Calculated properties

HSE06 on r2SCAN geometries predicts that an In atom (with a share of the trapped electrons; neighbours O at 2.11, 2.17, 2.20 and 2.21 Å; nearest metal In at 2.86 Å; 3.76 Å from the defect) at an O vacancy holding one H (charge -1; as H on metal; the missing O was bonded to 1 In and 2 Ga; nearest metals Ga at 1.9 Å, In at 2.0 Å, Ga at 2.7 Å, Zn at 3.1 Å and Zn at 3.3 Å) in non-crystalline In–Ga–Zn oxide with [In]:[Ga]:[Zn] = 2:1:1 (remark: such values missed their lab check, which had only other elements; a learned potential made the glass; it may ionize in a larger cell; metals trap two of the electrons, and in HSE06 such forms are almost never as stable as charge +1; the sign means little, as η is near 1) has a ¹¹⁵In NQCC (C_Q) of 264 MHz and an asymmetry parameter η of the electric field gradient tensor of 0.89.
HSE06 on r2SCAN geometries predicts that an In atom (bonded to 5 O and 1 H; to 5 O without the defect; 1.96 Å from the defect) at interstitial H (charge -1; as H on metal; nearest metals In at 1.8 Å, In at 2.0 Å, In at 2.8 Å, In at 3.0 Å and In at 3.4 Å) in non-crystalline In–Ga–Zn oxide with [In]:[Ga]:[Zn] = 3:1:2 (remark: such values missed their lab check, which had only other elements; a learned potential made the glass; usually not the lowest form at this charge; includes a lasting rearrangement of the glass) has a ¹¹⁵In NQCC (C_Q) of 268 MHz.
r²SCAN gives an In atom (bonded to 6 O; 3.07 Å from the defect) at interstitial H (charge -1; as a hydroxyl; nearest metals In at 2.4 Å, In at 2.6 Å, In at 2.7 Å, In at 2.8 Å and Ga at 3.1 Å) in amorphous In-Ga oxide (In:Ga = 2:1) (remark: such values missed their lab check, which had only other elements; a learned potential made the glass; metals trap two of the electrons, and in HSE06 such forms are almost never as stable as charge +1) a ¹¹⁵In NQCC (C_Q) of -203 MHz and an asymmetry parameter η of the electric field gradient tensor of 0.10.
r²SCAN gives an In atom (bonded to 6 O; 3.87 Å from the defect) at an O vacancy holding one H (charge +1; as H on metal; the missing O was bonded to 1 Ga and 3 Zn; nearest metals Zn at 1.8 Å, Zn at 1.9 Å, Zn at 2.6 Å, Ga at 3.0 Å and In at 3.4 Å) in glassy InGaZnO4 (remark: such values missed their lab check, which had only other elements; a learned potential made the glass; the sign means little, as η is near 1) a ¹¹⁵In NQCC (C_Q) of 167 MHz and an asymmetry parameter η of the electric field gradient tensor of 0.95.
LAK on r2SCAN geometries gives an In atom (bonded to 5 O; to 6 O without the defect; 2.33 Å from the defect) at an O vacancy (charge +2; the missing O was bonded to 2 In and 2 Zn; nearest metals In at 2.2 Å, In at 2.3 Å, Zn at 2.4 Å, Zn at 2.8 Å and Zn at 3.0 Å) in amorphous In-Ga-Zn oxide (In:Ga:Zn = 3:1:1) (remark: such values missed their lab check, which had only other elements; a learned potential made the glass) a ¹¹⁵In NQCC (C_Q) of 220 MHz.
r²SCAN gives an In atom (bonded to 5 O; to 6 O without the defect; 3.61 Å from the defect) at interstitial H (charge -1; as H on metal; nearest metals In at 1.8 Å, In at 2.0 Å, Ga at 2.4 Å, In at 2.9 Å and In at 3.5 Å) in non-crystalline In-Ga oxide of metal composition In:Ga = 3:1 (remark: such values missed their lab check, which had only other elements; a learned potential made the glass; usually not the lowest form at this charge; includes a lasting rearrangement of the glass) a ¹¹⁵In NQCC (C_Q) of -229 MHz and an asymmetry parameter η of the electric field gradient tensor of 0.81.
r²SCAN predicts that an In atom (bonded to 7 O; 2.61 Å from the defect) at an O vacancy holding two H (charge +2; as one H on metal and a hydroxyl; the missing O was bonded to 1 In and 2 Ga; nearest metals Ga at 1.6 Å, In at 2.1 Å, Ga at 2.7 Å, Ga at 3.0 Å and In at 3.2 Å) in non-crystalline In-Ga oxide of metal composition In:Ga = 1:1 (remark: such values missed their lab check, which had only other elements; a learned potential made the glass) has a ¹¹⁵In NQCC (C_Q) of -207 MHz and an asymmetry parameter η of the electric field gradient tensor of 0.47.
r²SCAN predicts that an In atom (bonded to 5 O; 3.23 Å from the defect) at an O vacancy holding one H (charge +1; as H on metal; the missing O was bonded to 1 In, 1 Ga and 1 Zn; nearest metals Ga at 1.8 Å, In at 2.1 Å, Zn at 2.4 Å, In at 3.2 Å and Zn at 3.3 Å) in non-crystalline In–Ga–Zn oxide with [In]:[Ga]:[Zn] = 4:2:3 (remark: such values missed their lab check, which had only other elements; a learned potential made the glass; the sign means little, as η is near 1) has a ¹¹⁵In NQCC (C_Q) of -135 MHz and an asymmetry parameter η of the electric field gradient tensor of 0.98.
LAK on r2SCAN geometries predicts that an In atom (bonded to 5 O; 3.29 Å from the defect) at interstitial H (charge -1; as H on metal; nearest metals Ga at 1.6 Å, Ga at 2.1 Å, Zn at 2.9 Å, Ga at 3.2 Å and Ga at 3.2 Å) in non-crystalline In–Ga–Zn oxide with [In]:[Ga]:[Zn] = 2:1:2 (remark: such values missed their lab check, which had only other elements; a learned potential made the glass; usually not the lowest form at this charge) has a ¹¹⁵In NQCC (C_Q) of 279 MHz.
LAK on r2SCAN geometries gives an In atom (bonded to 6 O; 3.72 Å from the defect) at interstitial H (charge +1; as a hydroxyl; nearest metals In at 2.6 Å, In at 2.6 Å, Ga at 2.7 Å, In at 3.1 Å and Zn at 3.2 Å) in non-crystalline In–Ga–Zn oxide with [In]:[Ga]:[Zn] = 10:1:1 (remark: such values missed their lab check, which had only other elements; a learned potential made the glass) a ¹¹⁵In NQCC (C_Q) of -127 MHz.
LAK on r2SCAN geometries predicts that an In atom (bonded to 6 O; 3.61 Å from the defect) at an O vacancy (charge +2; the missing O was bonded to 1 In and 3 Zn; nearest metals Zn at 2.0 Å, Zn at 2.2 Å, Zn at 2.5 Å, In at 2.6 Å and Zn at 3.4 Å) in non-crystalline In-Zn oxide of metal composition In:Zn = 1:1 (remark: such values missed their lab check, which had only other elements; a learned potential made the glass) has a ¹¹⁵In NQCC (C_Q) of 216 MHz.
HSE06 on r2SCAN geometries predicts that an In atom (with a share of the trapped electrons; neighbours O at 2.06, 2.18, 2.21 and 2.35 Å; nearest metal In at 2.77 Å; 3.78 Å from the defect) at interstitial H (charge -1; as a hydroxyl; nearest metals Ga at 2.3 Å, Ga at 2.5 Å, In at 2.7 Å, Ga at 2.9 Å and In at 3.1 Å) in non-crystalline In-Ga oxide of metal composition In:Ga = 1:2 (remark: such values missed their lab check, which had only other elements; a learned potential made the glass; metals trap two of the electrons, and in HSE06 such forms are almost never as stable as charge +1) has a ¹¹⁵In NQCC (C_Q) of 329 MHz and an asymmetry parameter η of the electric field gradient tensor of 0.87.
HSE06 on r2SCAN geometries gives an In atom (bonded to 5 O; 2.33 Å from the defect) at an O vacancy holding one H (charge -1; as H on metal; the missing O was bonded to 3 In; nearest metals In at 1.4 Å, In at 1.9 Å, In at 2.3 Å, In at 3.1 Å and In at 3.8 Å) in glassy In2O3 (remark: such values missed their lab check, which had only other elements; a learned potential made the glass; metals trap two of the electrons, and in HSE06 such forms are almost never as stable as charge +1) a ¹¹⁵In NQCC (C_Q) of -242 MHz.
HSE06 on r2SCAN geometries gives an In atom (bonded to 6 O at 2.12 to 2.26 Å) in non-crystalline In–Ga–Zn oxide with [In]:[Ga]:[Zn] = 5:1:6 (defect-free quenched configuration #4) (remark: such values missed their lab check, which had only other elements; a learned potential made the glass) a ¹¹⁵In NQCC (C_Q) of -177 MHz.
LAK on r2SCAN geometries gives an In atom (with a share of the trapped electrons; neighbours O at 2.15, 2.17, 2.24, 2.24 and 2.62 Å; nearest metal In at 2.76 Å; 2.96 Å from the defect) at interstitial H (charge -1; as a hydroxyl; nearest metals In at 2.5 Å, In at 2.6 Å, In at 2.6 Å, In at 2.7 Å and In at 3.0 Å) in non-crystalline In-Zn oxide of metal composition In:Zn = 5:1 (remark: such values missed their lab check, which had only other elements; a learned potential made the glass; it may ionize in a larger cell; metals trap two of the electrons, and in HSE06 such forms are almost never as stable as charge +1; includes a lasting rearrangement of the glass) a ¹¹⁵In NQCC (C_Q) of 278 MHz and an asymmetry parameter η of the electric field gradient tensor of 0.57.
HSE06 on r2SCAN geometries gives an In atom (with a share of the trapped electrons; neighbours O at 2.08, 2.20 and 2.32 Å; nearest metal Zn at 2.61 Å; 1.65 Å from the defect) at an O vacancy (charge 0; the missing O was bonded to 2 In and 2 Zn; nearest metals Zn at 1.6 Å, In at 1.7 Å, In at 2.4 Å, Zn at 2.4 Å and Zn at 3.7 Å) in non-crystalline In–Ga–Zn oxide with [In]:[Ga]:[Zn] = 2:1:3 (remark: such values missed their lab check, which had only other elements; a learned potential made the glass) a ¹¹⁵In NQCC (C_Q) of -472 MHz and an asymmetry parameter η of the electric field gradient tensor of 0.28.
LAK on r2SCAN geometries predicts that an In atom (with a share of the trapped electrons; neighbours O at 2.10, 2.13, 2.35 and 2.41 Å; nearest metal In at 2.89 Å; 2.85 Å from the defect) at interstitial H (charge -1; as a hydroxyl; nearest metals Zn at 2.3 Å, In at 2.5 Å, Ga at 2.6 Å, In at 2.8 Å and In at 3.4 Å) in non-crystalline In–Ga–Zn oxide with [In]:[Ga]:[Zn] = 3:2:1 (remark: such values missed their lab check, which had only other elements; a learned potential made the glass; it may ionize in a larger cell; metals trap two of the electrons, and in HSE06 such forms are almost never as stable as charge +1) has a ¹¹⁵In NQCC (C_Q) of -320 MHz and an asymmetry parameter η of the electric field gradient tensor of 0.62.
HSE06 on r2SCAN geometries gives an In atom (bonded to 6 O; 3.62 Å from the defect) at interstitial H (charge +1; as a hydroxyl; nearest metals Zn at 2.3 Å, Zn at 2.6 Å, In at 2.6 Å, In at 2.6 Å and Ga at 2.8 Å) in non-crystalline In–Ga–Zn oxide with [In]:[Ga]:[Zn] = 5:1:3 (remark: such values missed their lab check, which had only other elements; a learned potential made the glass) a ¹¹⁵In NQCC (C_Q) of 166 MHz.
HSE06 on r2SCAN geometries predicts that an In atom (bonded to 5 O; 3.13 Å from the defect) at interstitial H (charge +1; as a hydroxyl; nearest metals Zn at 2.4 Å, Zn at 2.4 Å, Zn at 2.6 Å, Zn at 2.7 Å and Zn at 2.7 Å) in non-crystalline In-Zn oxide of metal composition In:Zn = 1:5 (remark: such values missed their lab check, which had only other elements; a learned potential made the glass) has a ¹¹⁵In NQCC (C_Q) of 178 MHz.